DFT results

## HfF4 surface with (100) orientation, reaction Hf(CF3COO)3* + F* → Hf vacancy + HfF(CF3COO)3(g) at a top Hf atom (originally bonded to 6 F), 1.52 nm² slab cell
r2SCAN+rVV10 results
remark: not checked against measurements
desorption energy of the etch product: 5.31 eV

## fluorinated monoclinic HfO2(-111) surface at a F coverage of 18.3 nm⁻², reaction Hf(HCOO)* + 3 F* → Hf vacancy + HfF3(HCOO)(g) at a top Hf atom (originally bonded to already come out onto the surface, 6.3 Å from its site, and has 6 F), rebuilt surface, 1.31 nm² simulation cell
rev-vdW-DF2//r2SCAN+rVV10 results
remark: not checked against measurements; the surface has many rebuilt forms, and lower ones may exist; the surface is metastable, as it has a lower form
desorption energy of the etch product: 2.43 eV

## bare wz-ZnO(10-10), reaction ZnCl2(CO)* + 2 H* (on O) → Zn vacancy holding 2 H + ZnCl2(CO)(g) at a top Zn atom (originally bonded to 3 O), 1.34 nm² slab cell
r2SCAN+rVV10 results
remark: not checked against measurements; a state may be metastable
desorption energy of the etch product: 3.17 eV

## α-AlF3(01-12) at its fivefold site, reaction Al(NH3)* + 3 F* → Al vacancy + AlF3(NH3)(g) at a top Al atom (originally bonded to 5 F), 1.92 nm² cell
r2SCAN+rVV10 results
remark: not checked against measurements
desorption energy of the etch product: 6.32 eV

## fluorinated alpha-Al2O3(0001), 10.2 F/nm², reaction Al(Me2amd)2* + F* → Al vacancy + AlF(Me2amd)2(g) (Me2amd = N,N'-dimethylacetamidinate) at a top Al atom (originally bonded to 3 F and 3 O), rebuilt surface, 1.37 nm² simulation cell
RPBE//r2SCAN+rVV10 results
remark: not checked against measurements; the starting site has a lower form; the surface has many rebuilt forms, and lower ones may exist
desorption energy of the etch product: 2.40 eV

## fluorinated β-Ga2O3(010) with 11.6 F/nm², reaction Ga(CO)2* + 3 F* → Ga vacancy + GaF3(CO)2(g) at a top Ga atom (originally bonded to 3 F and 2 O), 1.37 nm² slab cell
RPBE//r2SCAN+rVV10 results
remark: not checked against measurements; a state may be metastable; the surface is metastable, as it has a lower form
desorption energy of the etch product: 1.16 eV

## LaF3 surface with (0001) orientation, reaction La(hfac)* + 2 F* → La vacancy + LaF2(hfac)(g) at a top La atom (originally bonded to 9 F), 1.33 nm² slab cell
HSE06-D3(BJ)//r2SCAN+rVV10 results
remark: not checked against measurements
desorption energy of the etch product: 5.68 eV

## (100) surface of HfF4 with one extra HfF4 unit, reaction Hf(Me2amd)* + 3 F* → HfF3(Me2amd)(g) (Me2amd = N,N'-dimethylacetamidinate) at the added Hf atom (originally bonded to 6 F), 1.52 nm² slab cell
r2SCAN+rVV10 results
remark: not checked against measurements
desorption energy of the etch product: 2.92 eV

## uncovered (110) surface of TiO2 in the rutile structure, reaction Ti(acac)4* + 4 H* (on O) → Ti vacancy holding 4 H + Ti(acac)4(g) at a top Ti atom (originally bonded to 5 O), 1.15 nm² slab cell
ωB97M-V//r2SCAN+rVV10 results
remark: not checked against measurements; a state may be metastable; crowded by its periodic images; sensitive to the slab's thickness
desorption energy of the etch product: 3.33 eV

## ZnF2 surface with (110) orientation, reaction ZnCl* + F* → Zn vacancy + ZnFCl(g) at a top Zn atom (originally bonded to 5 F), 1.65 nm² slab cell
r2SCAN+rVV10 results
remark: not checked against measurements
desorption energy of the etch product: 3.61 eV